Calculated properties

## CuV₄AlTe₈ in P4̄2m
PBEsol results
formation energy from the elements: 0.0 eV/atom

## Fe3PtPdNi7 in Fmmm
PBEsol results
formation energy from the elements: -0.1 eV/atom

## LaMn₁₂ in I4/mmm
PET-OMat-S (machine-learned potential) results
formation energy from the elements: 0.0 eV/atom

## YbCuIn₂ in Cmcm
PBEsol results
formation energy from the elements: -0.4 eV/atom

## LuNi₅ in P6/mmm
r2SCAN results
formation energy from the elements: -0.3 eV/atom

## W₃Al in P4/mmm
LDA results
remark: doubtful: it includes the strain energy of another functional's geometry
formation energy from the elements: 0.2 eV/atom

## AuSnBi in Fddd
PBEsol results
formation energy from the elements: -0.1 eV/atom

## BaIn₄As₂ in C2/m
PET-OMat-S (machine-learned potential) results
formation energy from the elements: -0.3 eV/atom

## Pb₂H₆Zn in P2₁/c
PET-MAD-S 1.6 (machine-learned potential) results
remark: doubtful: it includes the strain energy of another functional's geometry
formation energy from the elements: 0.3 eV/atom

## CaInVF₆ in P312
PBEsol results
formation energy from the elements: -2.9 eV/atom

## MoTiS₂Se₂ in P6̄m2
rev-vdW-DF2 results
formation energy from the elements: -1.0 eV/atom

## TiNbNiSi₃ in Amm2
BEEF-vdW results
formation energy from the elements: -0.4 eV/atom

## Ti2InC in R3m
SevenNet-l3i5 (machine-learned potential) results
formation energy from the elements: -0.7 eV/atom

## PbGe₁₄Si in P3m1
r2SCAN results
formation energy from the elements: 0.1 eV/atom

## CaHgPH in P63mc
SevenNet-l3i5 (machine-learned potential) results
formation energy from the elements: -0.4 eV/atom

## Sc₄PdCu₂Ga in R3̄m
LDA results
remark: doubtful: it includes the strain energy of another functional's geometry
formation energy from the elements: -0.5 eV/atom

## VMo₂NbSe₈ in P2/m
r2SCAN+rVV10 results
remark: doubtful: it includes the strain energy of another functional's geometry
formation energy from the elements: -0.6 eV/atom

## GdPtPO in P4/nmm
SevenNet-0 (machine-learned potential) results
remark: doubtful: it relaxed to a cell whose proportions differ from the given one's by over 8%
formation energy from the elements: -1.8 eV/atom

## MgCu₂F₈ in I422
r2SCAN results
formation energy from the elements: -2.1 eV/atom

## wurtz-stannite Cu₂ZnGeSe₄
BEEF-vdW results
remark: doubtful: it includes the strain energy of another functional's geometry
formation energy from the elements: -0.3 eV/atom

## HgAsN in P3m1
PET-OMat-S (machine-learned potential) results
remark: doubtful: it relaxed to a cell whose proportions differ from the given one's by over 8%
formation energy from the elements: 0.4 eV/atom

## rock-salt HgSe in Fm3̄m
RPA@r2SCAN results
remark: doubtful: it includes the strain energy of another functional's geometry
formation energy from the elements: -0.1 eV/atom
experiment: HgSe (sphalerite, F-43m): formation enthalpy -59.413 kJ/mol (298 K)

## C₅H₈BrIN₂OTe in P1̄
HSE06+D3(BJ) results
formation energy from the elements: -0.3 eV/atom

## La₂Au₃AlSn₄ in P4̄m2
PBEsol results
formation energy from the elements: -0.6 eV/atom